formula, space group, case, method, result
Hf2Pd3Zn, P4mm, -, DFT (r2SCAN), NN Hf–Pd separation 2.72 angstrom; NN Pd–Zn separation 2.73 angstrom
Ca2LaSbN, P4/mmm, 121Sb nuclear gamma resonance (NGR) spectrum, DFT (r2SCAN), Sb Mössbauer isomer shift with respect to InSb 1.73 mm/s; Sb Mössbauer quadrupole coupling constant e²qQ -2.69 mm/s; principal EFG component Vzz at the Sb site 6.14 ×10²¹ V/m²; EFG asymmetry (Sb) 0.00
cubic HfV2O7, Pa-3, -, DFT (r2SCAN), electron effective mass 1.10 m_e
IrZn4, C2/c, -, DFT (r2SCAN), average interband contribution to Im(ε) in the 800–2500 nm range 34
MgHfCo4, F-43m, -, DFT (r2SCAN), volume-normalised absorption cross-section of a small spherical particle in water over 400–700 nm 15 μm²/μm³; volume-normalised absorption cross-section of a small spherical particle in water over 700–1350 nm 4.1 μm²/μm³
Ti4TaC4, I4/m, -, DFT (r2SCAN), G-modulus 160 GPa; Young's modulus 389 GPa; Poisson's ratio 0.21; theoretical density 6.78 g cm⁻³; hydrostatic bulk modulus 227 GPa; AU 0.09
La4Zn3Ge, P4/mmm, -, DFT (r2SCAN), unscreened intraband plasma energy 2.67 eV; lowest principal unscreened plasma frequency 2.41 eV; lowest plasmon energy 12.00 eV; plasmonic FOM (−Re ε/Im ε) at 633 nm 0.14; solar energy absorption of an opaque layer 40 %; luminous transmittance of a 10 nm thick film 22 %
MnNiPd6, P4/mmm, -, DFT (r2SCAN), theoretical density 10.8 g cm⁻³
Li8AuIn2, R-3m, -, DFT (r2SCAN), interband imaginary permittivity ε″ at 0.5 eV 83; interband imaginary permittivity ε″ at 0.75 eV 44; interband imaginary permittivity ε″ at 1 eV 34; interband imaginary permittivity ε″ at 1.25 eV 26; interband imaginary permittivity ε″ at 1.5 eV 19; interband imaginary permittivity ε″ at 2 eV 5.9
Ni9GaSn2, P4/mmm, -, DFT (r2SCAN), 3d-projected local density of states at the Fermi level per eV per nickel atom 0.58; 4s-projected local density of states at the Fermi level per eV per gallium atom 0.047; 4p-projected local density of states at the Fermi level per eV per gallium atom 0.12; 5s-projected local density of states at the Fermi level per eV per tin atom 0.076; 5p-projected local density of states at the Fermi level per eV per tin atom 0.11
La2RhPtSi4, Amm2, -, DFT (r2SCAN), 5d-projected local density of states at the Fermi level per eV per lanthanum atom 0.51; 4f-projected local density of states at the Fermi level per eV per lanthanum atom 0.086; 4d-projected local density of states at the Fermi level per eV per rhodium atom 0.71; 5d-projected local density of states at the Fermi level per eV per platinum atom 0.41; 3p-projected local density of states at the Fermi level per eV per silicon atom 0.22
BaAcNpN4, I4mm, -, r2SCAN with spin–orbit coupling, energy separation of the spin-split valence bands 39 meV; conduction-band spin splitting 13 meV; spin-splitting parameter α of the conduction band 0.17 eV Å
Cs2VSeS2, C2/m, -, r2SCAN+rVV10 shifted to the HSE06 gap, "theoretical optical absorption onset relative to Eg 0.15 eV; lowest photon energy with direct absorption coefficient α_dir ≥ 10 μm⁻¹ 3.32 eV; direct contribution to the absorption coefficient at 589 nm 0.00 per μm; ideal solar cell efficiency η (thickness L = 0.5 μm, direct absorption) 11.5 %"
PN4H8I, P4/nbm, -, r2SCAN+rVV10, splitting of the top two valence bands 0.00 eV
Zr2Ag, P4/nmm, -, DFT (r2SCAN), 4d-projected local density of states at the Fermi level per eV per zirconium atom 1.22; 4d-projected local density of states at the Fermi level per eV per silver atom 0.040
C17H17N3OS, P-1, -, r2SCAN+rVV10, per-atom electron population of the occupied N(2p) states 3.1; DOS-weighted average of E − E_VBM over occupied N 2p states -5.49 eV; per-atom electron population of the occupied S(3p) states 3.8; DOS-weighted average of E − E_VBM over occupied S 3p states -3.95 eV